Computed values

TiNb(PO4)3 (space group R3c), p-type carriers | r2SCAN + spin-orbit coupling (remark: The holes are so heavy that they may hop rather than move in bands, which the calculation assumes) | 300 K Seebeck coefficient when doped to 1e+18 carriers per cubic centimeter: 722 uV/K | 300 K Seebeck coefficient when doped to 1e+19 carriers per cubic centimeter: 524 uV/K | 300 K Seebeck coefficient when doped to 1e+20 carriers per cubic centimeter: 330 uV/K | 300 K Seebeck coefficient when doped to 1e+21 carriers per cubic centimeter: 146 uV/K
GaOCl (space group Pmmn), at a temperature of 300 K | r2SCAN+rVV10 | κL along a in a single 100 nm grain: 8.4 W m⁻¹ K⁻¹ | lattice contribution to the thermal conductivity along b within one grain of size 100 nm: 7.8 W m⁻¹ K⁻¹ | single-grain lattice thermal conductivity κl (c axis, 100 nm grain): 0.63 W m⁻¹ K⁻¹
Cu3NbTe2S2 (space group Cmm2) | DFT-r2SCAN | E_hull: 15 meV per atom | E_coh: 4.11 eV atom⁻¹ | density ρ: 5.33 g/cm^3 | formation energy with SOC: -0.531 eV atom⁻¹
ordered W0.5Mo0.5Se2 (space group P-6m2) | r2SCAN+rVV10 | square root of the per-axis mean-square displacement (MSD) of W at 298 K: 0.067 Å | square root of the per-axis mean-square displacement (MSD) of Mo at 298 K: 0.069 Å | square root of the per-axis mean-square displacement (MSD) of Se at 298 K: 0.076 Å
Ba3Sn2 (space group P43212) | DFT-r2SCAN (remark: without LO-TO splitting) | highest phonon wavenumber at q = 0 (without LO–TO splitting): 143 cm-1
In3AsSe3 (space group Cm) | HSE06 + spin-orbit coupling | S (undoped, highest-σ direction, 600 K): -298 uV/K | S (undoped, highest-σ direction, 900 K): -195 uV/K | S (undoped, second-best conducting axis, 600 K): -724 uV/K | S (undoped, second-best conducting axis, 900 K): -502 uV/K | intrinsic thermopower along the third most conductive direction at 600 K: -735 uV/K | intrinsic thermopower along the third most conductive direction at 900 K: -505 uV/K
In3SnO6 (space group R-3) | DFT-r2SCAN | calculated band gap: 0.00 eV
SrHo2S4 (space group Pnma), at a temperature of 600 K | DFT-r2SCAN | median speed of the phonons responsible for heat conduction along the easiest heat-flow direction: 1.6 km/s | median heat-carrier lifetime in the most thermally conductive direction: 3.9 ps
Pb2O3 (space group R-3) | DFT-r2SCAN | calculated SOC-corrected minimum direct gap: 2.34 eV
Tl2C2O4 (space group P21/c) | DFT-r2SCAN | highest polar LO phonon frequency: 1648 cm-1
Ti4VRh3 (space group I4/mmm) | DFT-r2SCAN | room-temperature resistivity: 30.0 μΩ-cm
GaSnMoO6 (space group P4_2nm) | r2SCAN+U | Ga phonon band center: 221 cm-1 | Sn phonon band center: 209 cm-1 | Mo phonon band center: 261 cm-1 | O phonon band center: 470 cm-1
Zr2N2S (space group P6_3/mmc), at a temperature of 600 K | DFT-r2SCAN | median phonon mean free path for heat conduction: 16 nm | κ-weighted median phonon speed: 3.5 km/s | median lifetime of the phonons responsible for heat conduction: 4.3 ps
Mn6OF11 (space group Cm) | r2SCAN+U and HSE06 | frequency of the strongest IR mode: 292 cm-1 | integrated IR intensity (strongest peak): 594 km/mol | total IR intensity: 4989 km/mol | highest polar LO phonon frequency: 600 cm-1
BaSi4O9 (space group P321), at a temperature of 600 K | DFT-r2SCAN | phonon thermal conductivity along the a axis: 2.3 W m⁻¹ K⁻¹ | b-direction phonon thermal conductivity kph: 2.3 W m⁻¹ K⁻¹ | lattice thermal conductivity κl in the c direction: 6.4 W m⁻¹ K⁻¹
LaRhO3 (space group Pnma) | DFT-r2SCAN (remark: without LO-TO splitting) | highest phonon wavenumber at q = 0 (without LO–TO splitting): 604 cm-1